Computed values

[harmonic transition-state theory on RPBE//rev-vdW-DF2] bond-breaking step CH3CH2OH* → CH2CH2OH* + H* on chlorine-precovered molybdenum (110), 8.9 Cl nm⁻², 1.12 nm² cell (remark: the layer rearranges into a higher form than its reference, and a lower one may exist; the reactant is unbound in this method, so this means little): log₁₀ of the forward rate constant k_f (s⁻¹) at 200 °C = -15.6, log₁₀ of the forward rate constant k_f (s⁻¹) at 300 °C = -11.0, log₁₀ of the forward rate constant k_f (s⁻¹) at 400 °C = -7.7
[r2SCAN] β-Si3N4(0001) with 6.0 NH2/nm² and 6.0 NH/nm² after substituting Cl for 4.0 NH2/nm², one impact of a neutral 25 eV Ar atom, incident along the normal, on a line that passes 1.45 Å from Cl 0.3 Å above the top and 1.65 Å from H 0.8 Å below the top, slab at 0 K, at the moment of the greatest force on the projectile (remark: not checked against measurements; one trajectory, not a mean): potential energy U, with U = 0 for the slab at rest and the projectile infinitely far away = 9.29 eV
[PBEsol] Hf diffusion along the Σ5 (210)[001] symmetric tilt grain boundary in fcc Ir (remark: the same calculation in r2SCAN missed its lab check; may depend on the cell's width): activation energy for migration of the Hf interstitial or interstitialcy along [1-20] = 3.10 eV
[HSE06] sinoite (Si2N2O), B–Al defect pair (B_Si–Al_Si), charge 0, spin 1, about C1 symmetry, nucleus: Si with 1 O at 1.62 Å and 3 N at 1.66 to 1.82 Å, 3.23 Å from the atom with the most spin (remark: the isotropic part lacks core polarization): eigenvalue of A(²⁹Si) closest to zero = 12.5 MHz, intermediate-magnitude principal value of the ²⁹Si hyperfine tensor = 13.4 MHz, ²⁹Si HF tensor principal value A_ii (largest in magnitude) = 13.7 MHz
[r2SCAN] amorphous In-Ga-Zn oxide (In:Ga:Zn = 2:1:3), In atom (bonded to 6 O; 3.89 Å from the defect) at interstitial H (charge +1; as a hydroxyl; nearest metals Zn at 2.5 Å, Zn at 2.5 Å, Zn at 2.6 Å, In at 2.7 Å and In at 3.2 Å) (remark: not checked against measurements; a learned potential made the glass; includes a lasting rearrangement of the glass; without the cell's charged background, about 0.2 eV higher per unit of positive charge; with the core hole its sign may differ): In 1s BE shift (initial state only) vs. mean In BE of the defect-free film = 0.38 eV, ΔE_B(In 1s, initial state) with respect to the same site in the defect-free cell = 0.21 eV
[HSE06] 4H-SiC (#186), Ga replacing Si, on the hexagonal site of Si, net spin 1 μB at charge 0 and 0 μB at charge -1 (remark: from an extrapolated curve; such values missed their lab check): structural relaxation energy of the q = 0 state from the atomic positions of the q = -1 state = 0.18 eV, HR factor, q = 0, starting at the q = -1 geometry = 2.9
[HSE06 ΔSCF on r²SCAN+rVV10 geometries] uncovered (111) face of In2O3 in its bixbyite form, surface In atom (bonded to 4 O, and to Cl of the adsorbate; 0.9 Å below the adsorbate-free surface's top heavy atom) beside reacted TaCl5 (split into Cl4Ta (on In and O) and Cl (on In)), coverage 0.56 per nm² (remark: its lab check passed, but had no case like this; other products may be lower): In 3d5/2 relative binding energy (substrate line set to zero) = 0.48 eV
[PBEsol on HSE06 geometries] HfO2 (Pca21), C on O's site next to a vacancy of O, charge +1, spin 1/2, on the O site with 4 Hf at a mean 2.18 Å and the O site with 4 Hf at a mean 2.18 Å, about C1 symmetry, nucleus: Hf with 6 O at 1.99 to 2.84 Å and 1 C at 2.15 Å, 2.15 Å from the atom with the most spin (remark: this charge is never the stable one; the electron may be partly the host's own): Voronoi spin population of the atom = 0.009 electrons